Simulation summary

At the DFT-PBEsol level, Ga4Al3PAs6 (R3m) (-3% uniaxial strain parallel to [0001]) shows a volume per atom of 22.0 Å³ per atom.